formula & space group & measured & theory & result \\
\hline
CaV₂O₄ & C222₁, no. 20 & - & r²SCAN+U & c-axis hole effective mass 2.7 m_0; m*h,b 12 m_0; hole effective mass along the a axis 31 m_0 \\
Zr₂FeIr₃ & R3̄m, no. 166 & - & DFT (r2SCAN) & Zr 4d PDOS per atom integrated over occupied states 3.0; centroid of the occupied Zr 4d PDOS (EF = 0) -2.81 eV; Fe 3d PDOS per atom integrated over occupied states 6.5; centroid of the occupied Fe 3d PDOS (EF = 0) -3.43 eV; Ir 5d PDOS per atom integrated over occupied states 7.9; centroid of the occupied Ir 5d PDOS (EF = 0) -3.49 eV \\
iron monosilicide & C2/m, no. 12 & FeSi (P213): formation enthalpy -80.3 kJ/mol (298 K) & DFT (r2SCAN) & E_form -0.19 eV atom⁻¹ \\
Na₄Cd₃Se₅ & Pnma, no. 62 & - & r²SCAN+rVV10 shifted to the HSE06 gap & static index of refraction (electronic only) 2.32; electronic dielectric constant 5.37; index of refraction at 589 nm 2.60; optical anisotropy Δn in the long-wavelength limit 0.020; birefringence Δn at 589 nm 0.034; direct absorption onset at α = 1 μm⁻¹ 2.07 eV \\